We ran PBEsol on nickel-site gold (site 4 of 4) in tetragonal Ni4Co3Mn3 (space group P4mm, No. 99) (12.5% Au-doped) and found that its density of states within about 0.4 eV of the Fermi level is 1.404 states/eV per atom, its spin polarisation near the Fermi level is -0.09 %, its net spin moment of the cell is 21.5 μB and its largest spin moment on one atom is 1.801 μB.
We ran HISS on In substituting for Ge in Sr2Cu3Ga4Ge (space group P-4m2) (1 in 4) and found that its density of states within about 0.4 eV of the Fermi level is 0.314 states/eV per atom.
We ran HISS on ruthenium-site palladium in hexagonal Ru2B3 (space group P6_3/mmc, No. 194) (3.57% Pd-doped) and found that its density of states within about 0.4 eV of the Fermi level is 0.129 states/eV per atom.
We ran rev-vdW-DF2 on orthorhombic Pd3Sr2AsP2 (space group Immm, No. 71) and found that its density of states within about 0.4 eV of the Fermi level is 0.399 states/eV per atom.
When tetragonal NbSr2O4 (space group I4/mmm, No. 139) is calculated with r2SCAN, the density of states within about 0.4 eV of the Fermi level is 0.360 states/eV per atom.
We ran PBEsol on neutral tungsten on the silver site (next to 4 Ag, 6 Mo and 2 W) in orthorhombic AgIrMoW (space group Pmm2, No. 25) (32-atom supercell) and found that its density of states within about 0.4 eV of the Fermi level is 0.711 states/eV per atom.
When monoclinic Hf15B3CN11 (space group Cm, No. 8) is calculated with HSE12s, the density of states within about 0.4 eV of the Fermi level is 0.193 states/eV per atom.
We ran HSE06 on tin-site bismuth (4-fold site) in orthorhombic Sn3GaRh4La2 (space group C222, No. 21) (substituted fraction x = 1/9) and found that its density of states within about 0.4 eV of the Fermi level is 0.506 states/eV per atom.